Simulation summary

compound & symmetry & case & theory & remark & result \\
\hline
Co & Fm-3m, No. 225 & suspended (111)-oriented film, 4 nm in thickness,, 20 atomic layers, 300 K, current along [1-21] & PBEsol & not checked against measurements; a lower magnetic state may have been missed & ballistic conductance per unit width at E − E_F = -0.2 eV 61.0 G₀/nm; ballistic conductance per unit width at E − E_F = -0.1 eV 63.2 G₀/nm; ballistic conductance per unit width at E − E_F = +0.1 eV 70.4 G₀/nm; ballistic conductance per unit width at E − E_F = +0.2 eV 72.3 G₀/nm \\
TiSi2 & Fddd & free-standing 2.98 nm thick (001) film, with a the shortest axis and c the longest, 14 atomic layers, with 5.1 H atoms/nm² adsorbed in an ordered layer on the top face, 300 K, current along [100] & r2SCAN & not checked against measurements & ballistic conductance per unit width at E − E_F = -0.2 eV 23.8 G₀/nm; ballistic conductance per unit width at E − E_F = -0.1 eV 22.5 G₀/nm; ballistic conductance per unit width at E − E_F = +0.1 eV 19.5 G₀/nm; ballistic conductance per unit width at E − E_F = +0.2 eV 19.4 G₀/nm \\
Pt & Fm-3m, No. 225 & suspended (111)-oriented film, 1.13 nm in thickness,, 5 atomic layers, with 7.5 Cl atoms/nm² adsorbed in an ordered layer on the top face, 300 K, current along [1-21] & PBEsol & not checked against measurements; the adsorbed atoms are so close that they probably repel and overlap & width-normalised Sharvin conductance G_Sh/W 22.6 G₀/nm; conductance per unit cross-section in the ballistic limit 1.55 ×10¹⁵ S/m²; ballistic conductance per area normalized to the bulk value 0.716; conductivity ratio σ/σ_bulk assuming equal, constant relaxation times 0.472; ballistic conductance ratio G/G_clean (same crystallographic direction) 0.833 \\
intermetallic Mo3Al & Pm-3n, No. 223 & suspended (110)-oriented film, 0.61 nm in thickness,, 7 atomic layers, both faces Mo-terminated and cut 0.87 Å above the next Al layer, 300 K, current along [1-10] & r2SCAN & not checked against measurements; magnetic here, unlike the bulk, perhaps spuriously; functionals differ widely on its moments & ballistic conductance per unit width at E − E_F = -0.2 eV 2.95 G₀/nm; ballistic conductance per unit width at E − E_F = -0.1 eV 3.30 G₀/nm; ballistic conductance per unit width at E − E_F = +0.1 eV 3.95 G₀/nm; ballistic conductance per unit width at E − E_F = +0.2 eV 4.60 G₀/nm \\
Ni & Fm-3m & free-standing 1.84 nm thick (110) film, 15 atomic layers, 300 K, current along [1-10] & r2SCAN on rescaled PBEsol geometries & not checked against measurements & width-normalised Sharvin conductance G_Sh/W 36.4 G₀/nm; conductance per unit cross-section in the ballistic limit 1.53 ×10¹⁵ S/m²; ballistic conductance per area normalized to the bulk value 0.901; conductivity ratio σ/σ_bulk assuming equal, constant relaxation times 0.885; relative contribution of the majority spin channel to the total ballistic conductance 38 % \\
intermetallic TiAl & P4/mmm, No. 123 & suspended (111)-oriented film, 1.16 nm in thickness,, indices of the four-atom cell, 5 atomic layers, 300 K, current along [11-2] & r2SCAN & not checked against measurements; magnetic here, unlike the bulk, perhaps spuriously & ballistic conductance per unit width at E − E_F = -0.2 eV 7.00 G₀/nm; ballistic conductance per unit width at E − E_F = -0.1 eV 7.09 G₀/nm; ballistic conductance per unit width at E − E_F = +0.1 eV 6.94 G₀/nm; ballistic conductance per unit width at E − E_F = +0.2 eV 6.82 G₀/nm \\
W2N & I41/amd & free-standing 0.43 nm thick (100) film, 2 atomic layers, 300 K, current along [001] & RPBE on rescaled r2SCAN geometries & not checked against measurements & width-normalised Sharvin conductance G_Sh/W 5.48 G₀/nm; conductance per unit cross-section in the ballistic limit 0.980 ×10¹⁵ S/m²; ballistic conductance per area normalized to the bulk value 1.36; conductivity ratio σ/σ_bulk assuming equal, constant relaxation times 1.16 \\
niobium arsenide (NbAs) & I41md, No. 109 & suspended (001)-oriented film, 2.95 nm in thickness,, 20 atomic layers, unlike faces with the top one Nb-terminated, 300 K, current along the less conductive in-plane <100> axis & r2SCAN & not checked against measurements; magnetic here, unlike the bulk, perhaps spuriously & width-normalised Sharvin conductance G_Sh/W 6.28 G₀/nm; conductance per unit cross-section in the ballistic limit 0.165 ×10¹⁵ S/m²; ballistic conductance per area normalized to the bulk value 3.27; conductivity ratio σ/σ_bulk assuming equal, constant relaxation times 2.63; relative contribution of the majority spin channel to the total ballistic conductance 50 % \\
hafnium nitride (HfN) & Fm-3m, No. 225 & suspended (111)-oriented film, 1.17 nm in thickness,, 9 atomic layers, both faces Hf-terminated, 300 K, current along [1-21] & r2SCAN & not checked against measurements; magnetic here, unlike the bulk, perhaps spuriously; functionals differ widely on its moments & ballistic conductance per unit width at E − E_F = -0.2 eV 8.54 G₀/nm; ballistic conductance per unit width at E − E_F = -0.1 eV 8.40 G₀/nm; ballistic conductance per unit width at E − E_F = +0.1 eV 8.51 G₀/nm; ballistic conductance per unit width at E − E_F = +0.2 eV 9.69 G₀/nm \\
tantalum arsenide (TaAs) & I41md, No. 109 & suspended (001)-oriented film, 2.34 nm in thickness,, 16 atomic layers, unlike faces with the top one Ta-terminated, 300 K, current along the less conductive in-plane <100> axis & r2SCAN & not checked against measurements; a lower magnetic state may have been missed; the relaxation wasn't fully converged; magnetic here, unlike the bulk, perhaps spuriously & width-normalised Sharvin conductance G_Sh/W 6.06 G₀/nm; conductance per unit cross-section in the ballistic limit 0.200 ×10¹⁵ S/m²; ballistic conductance per area normalized to the bulk value 4.91; conductivity ratio σ/σ_bulk assuming equal, constant relaxation times 3.49; relative contribution of the majority spin channel to the total ballistic conductance 46 % \\
Nb3Al & Pm-3n & free-standing 0.64 nm thick (111) film, 9 atomic layers, both faces Al-terminated, 300 K, current along [10-1] & PBEsol on rescaled r2SCAN geometries & not checked against measurements & ballistic conductance per unit width at E − E_F = -0.2 eV 3.53 G₀/nm; ballistic conductance per unit width at E − E_F = -0.1 eV 3.45 G₀/nm; ballistic conductance per unit width at E − E_F = +0.1 eV 2.59 G₀/nm; ballistic conductance per unit width at E − E_F = +0.2 eV 2.28 G₀/nm \\
Ag & Fm-3m, No. 225 & suspended (111)-oriented film, 0.71 nm in thickness,, 3 atomic layers, with 6.9 O atoms/nm² adsorbed in an ordered layer on the top face, 300 K, current along [10-1] & RPBE on rescaled r2SCAN geometries & not checked against measurements & width-normalised Sharvin conductance G_Sh/W 4.58 G₀/nm; conductance per unit cross-section in the ballistic limit 0.487 ×10¹⁵ S/m²; ballistic conductance per area normalized to the bulk value 0.562; conductivity ratio σ/σ_bulk assuming equal, constant relaxation times 0.300; relative contribution of the majority spin channel to the total ballistic conductance 54 %; ballistic conductance ratio G/G_clean (same crystallographic direction) 0.537 \\